First-principles data

## MgAgAuAl (F-43m), 197Au Mössbauer spectrum
DFT (r2SCAN) results
quadrupole splitting (Au): 0.00 mm/s

## MgTiSiO5 (Cc)
r2SCAN shifted to the HSE06 gap results
refractive index at 589 nm (along b): 1.90
refractive index at 589 nm (nearly perpendicular to the bc plane): 1.90
refractive index at 589 nm (at 4° from c): 2.03

## Sn<sub>6</sub>Rh<sub>6</sub>Sr (Immm)
DFT (r2SCAN) results
elastic constant (C11): 240 GPa
elastic constant (C12): 78.0 GPa
elastic constant (C13): 78.6 GPa
elastic constant (C22): 338 GPa
elastic constant (C23): 79.3 GPa
elastic constant (C33): 240 GPa

## Y2ScZrO (P4/mmm)
DFT (r2SCAN) results
states at the Fermi level: 0.68 per eV per atom

## Ir<sub>2</sub>Ca<sub>3</sub>Si<sub>3</sub> (Cmcm)
DFT (r2SCAN) results
plasma frequency: 3.25 eV
rms Fermi velocity: 4.09 ×10⁵ m/s
resistivity times mean free path: 20.7 ×10⁻¹⁶ Ω m²
lowest plasma frequency: 1.76 eV
highest plasma frequency: 4.49 eV
resistivity times mean free path along best axis: 11.7 ×10⁻¹⁶ Ω m²

## BiPd<sub>6</sub>Fe (P4/mmm)
DFT (r2SCAN) results
field gradient Vzz (Fe): 0.37 ×10²¹ V/m²
field gradient's asymmetry (Fe): 0.00
field gradient Vzz (Bi): 6.68 ×10²¹ V/m²
field gradient's asymmetry (Bi): 0.00
quadrupole coupling size (Bi): 68.2 MHz
highest NQR line (Bi): 11.4 MHz

## Ca2Y4Sb3N2 (I4/mmm)
r2SCAN+rVV10 results
interband ε2 (0.5 eV): 7.6
interband ε2 (0.75 eV): 7.4
interband ε2 (1 eV): 4.2
interband ε2 (1.25 eV): 4.5
interband ε2 (1.5 eV): 4.7
interband ε2 (2 eV): 6.6

## C16H10AuN6NaS6 (P2_1/c)
r2SCAN+rVV10 results
elastic constant (C11): 40.8 GPa
elastic constant (C12): 12.5 GPa
elastic constant (C13): 9.9 GPa
elastic constant (C22): 18.2 GPa
elastic constant (C23): 11.3 GPa
elastic constant (C33): 16.3 GPa

## AlCo<sub>2</sub>Zr<sub>2</sub> (P4/mbm)
DFT (r2SCAN) results
mean Bader charge (Zr): 1.39 e
mean Bader charge (Co): -1.37 e
mean Bader charge (Al): -0.04 e

## Ga<sub>3</sub>PdNb<sub>2</sub> (P6<sub>3</sub>/mmc)
DFT (r2SCAN) results
field gradient Vzz (Nb): -3.34 ×10²¹ V/m²
field gradient's asymmetry (Nb): 0.00
quadrupole coupling size (Nb): 25.9 MHz
highest NQR line (Nb): 4.31 MHz
field gradient Vzz (Pd): 4.52 ×10²¹ V/m²
field gradient's asymmetry (Pd): 0.00

## CeMn2Ge4O12 (P4/nbm)
r2SCAN+U results
hole mass (in the ab plane): 12 m_e
hole mass (along c): 25 m_e

## C9H12N2O4 (Cc)
r2SCAN+rVV10 results
electron mass (at 15° from [101]): 6.0 m_e
electron mass (at 9° from [10−1]): 16 m_e
electron mass (along b): 21 m_e

## YLa<sub>3</sub>Se<sub>6</sub> (Pnnm)
r2SCAN+rVV10 results
electrons per atom (filled shells, La 5d): 1.8
electrons per atom (filled shells, La 4f): 0.2
band centre from the valence band top (filled shells, La 4f): -1.60 eV
electrons per atom (filled shells, Y 4d): 1.8
electrons per atom (filled shells, Se 4p): 4.7
band centre from the valence band top (filled shells, Se 4p): -2.17 eV

## LiPbPuO5 (C2/c)
r2SCAN shifted to the HSE06 gap results
refractive index at 589 nm (at 49° from a): 2.27
refractive index at 589 nm (along b): 2.40
refractive index at 589 nm (at 23° from c): 2.43

## LaLiP<sub>4</sub>O<sub>12</sub> (C2/c)
DFT (r2SCAN) results
elastic constant (C11): 114 GPa
elastic constant (C12): 15.2 GPa
elastic constant (C13): 38.7 GPa
elastic constant (C22): 117 GPa
elastic constant (C23): 34.1 GPa
elastic constant (C33): 108 GPa

## MnCd<sub>4</sub>Te<sub>5</sub> (I-4)
r2SCAN+rVV10 shifted to the HSE06 gap results
calculated onset above band gap: 0.03 eV
onset of direct absorption at 10 per μm: 2.83 eV
direct absorption at 589 nm: 3.2 per μm
efficiency of an ideal solar cell 0.5 μm thick by direct absorption: 23.1 %